{"formula": "zincite (ZnO)", "case": "Na–Ag complex (Na_Zn–Ag_Zn), charge 0, spin 1, about Cs symmetry, nucleus: Zn with 4 O at 1.95 to 1.96 Å, 3.35 Å from the atom with the most spin, mean of 2 alike", "xc": "r2SCAN on HSE06 geometries", "remark": "the isotropic part lacks core polarization", "isotropic hyperfine coupling constant of ⁶⁷Zn [MHz]": -5.99, "Zn-67 anisotropic HFCC A_dip (A∥ = A_iso + 2A_dip) [MHz]": -0.80}